Sc7C2Bi3 [Cmmm, No. 65]
functional: r2SCAN meta-GGA
mean net atomic charge of Sc from Bader analysis: 1.45 e
mean net atomic charge of C from Bader analysis: -2.37 e
mean net atomic charge of Bi from Bader analysis: -1.81 e

CaMgTi2O6 [C2/c, No. 15]
functional: r2SCAN meta-GGA
mean net atomic charge of Ca from Bader analysis: 1.63 e
mean net atomic charge of Mg from Bader analysis: 1.77 e
mean net atomic charge of Ti from Bader analysis: 2.23 e
mean net atomic charge of O from Bader analysis: -1.31 e